DFT results

CF2 adsorbed on bare WC(0001), ending in W, coverage 1.14 per nm², intact / r²SCAN+rVV10 (remark: at best metastable, as a reacted form is lower in r2SCAN+rVV10) / surface preparation energy (distortion to the adsorption geometry): 0.12 eV / adsorbate distortion energy: 0.57 eV / adsorbate-surface interaction energy relative to the deformed fragments: -3.60 eV / E_ads,nl (nonlocal dispersion part of the adsorption energy): -0.27 eV / adsorption-induced change in zero-point energy: 0.03 eV / highest harmonic wavenumber of the adsorbate: 839 cm-1
Si dangling bond (backed by two Si and one O) with Sb in place of the Si near the interface of La-doped HfO2/SiO2 on Si(001), 0.4 Å from the bottom SiO₂/Si(001) interface (interface 4), on the Si side / r2SCAN (remark: one site in one model; shallow levels aren't counted) / charge state stable for all Fermi levels in the Si band gap: 0.00 e
p(2×2) asymmetric-dimer phase of clean Si₀.₅Ge₀.₅(100), C atom (bonded to 3 H and N; one of 2 alike) of intact adsorbed HNMe2, adsorbed at an areal density of 0.82/nm² / PBEsol ΔSCF on r²SCAN+rVV10 geometries (remark: one random arrangement of the alloy) / C 1s BE (vs. E_vac of the adsorbate-free surface, one-point calibration to experiment): 291.19 eV
interstitial O near the interface of amorphous HfO2 on amorphous In2O3, 2.9 Å into the amorphous In2O3 from interface 2, bonded to 1 Hf + 2 In at charge +1, bonded to 4 In at charge -2, Fermi level at the VBM of amorphous In2O3, against O2 molecules / HSE06 (remark: one site in one model; the defect moves or rebonds away from this site; a charge may be bound only by the small cell; not checked against measurements) / formation energy for a defect charge of +1: -0.47 eV
amorphous In-Zn oxide (In:Zn = 2:1), Zn atom (bonded to 4 O; 3.52 Å from the defect) at an O vacancy holding two H (charge +2; as one H on metal and a hydroxyl; the missing O was bonded to 4 In; nearest metals In at 1.9 Å, In at 2.4 Å, In at 2.5 Å, In at 2.9 Å and Zn at 3.5 Å) / HSE06 on r²SCAN geometries (remark: such values missed their lab check; a learned potential made the glass) / ⁶⁷Zn quadrupole coupling C_Q (eQV_zz/h): 10.5 MHz
α-Al2O3 (R-3c), Zn on Al's site next to Zn on Al's site, charge 0, spin 1, about Ci symmetry, nucleus: Zn with 6 O at 1.91 to 2.16 Å, part of the defect, 1.98 Å from the atom with the most spin, mean of 2 alike / HSE06 (remark: HSE06, which gave the structure, may spread the hole too far) / ∫(ρ↑ − ρ↓) dV over the atom's Voronoi cell: 0.065 electrons / s-orbital spin population in the atom's PAW sphere: -0.013 electrons / local p-channel spin population (PAW-sphere projection): -0.013 electrons / d-orbital spin population in the atom's PAW sphere: 0.091 electrons
amorphous indium-zinc oxide (5:1 In:Zn), O atom (bonded to 3 In and 1 Zn; 3.62 Å from the defect) at interstitial H (charge -1; as a hydroxyl; nearest metals Zn at 2.5 Å, Zn at 2.6 Å, In at 2.7 Å, In at 2.7 Å and In at 2.8 Å) / r2SCAN (remark: not checked against measurements; a learned potential made the glass; it may ionize in a larger cell; metals trap two of the electrons, and in HSE06 such forms are almost never as stable as charge +1; without the cell's charged background, about 0.2 eV higher per unit of positive charge; with the core hole its sign may differ) / initial-state O 1s binding energy relative to the average for oxygen in the defect-free film: 0.24 eV / change in the atom's initial-state O 1s binding energy on introducing the defect: -0.08 eV
amorphous indium-gallium oxide (2:1 In:Ga), In atom (bonded to 6 O; 3.75 Å from the defect) at an O vacancy (charge 0; the missing O was bonded to 2 In and 1 Ga; nearest metals In at 1.6 Å, Ga at 1.7 Å, In at 2.6 Å, In at 3.3 Å and In at 3.6 Å) / r2SCAN (remark: not checked against measurements; a learned potential made the glass; with the core hole its sign may differ) / initial-state In 1s binding energy relative to the average for indium in the defect-free film: -0.13 eV / change in the atom's initial-state In 1s binding energy on introducing the defect: -0.04 eV